Computed values

A 2D sheet of WVZr2Se8 was studied in PBE (remark: not the ground state), where its DOS within ~0.2 eV of E_F equals 0.565 states/eV per atom and its spin polarization near the Fermi level equals 38.33 %.

Within r2SCAN, tetragonal ZrRuPb2O6 (I4/m) is found to have a DOS within ~0.2 eV of E_F of 0.272 states/eV per atom, a spin polarization near the Fermi level of -100 % and a maximum site-projected spin moment of 1.458 μ_B.